Calculated properties

Within PBEsol, Mg<sub>5</sub>ZnS<sub>2</sub>Te<sub>4</sub> (space group Cm, no. 8) is found to have a m<sub>e</sub>* of 0.19 m_0.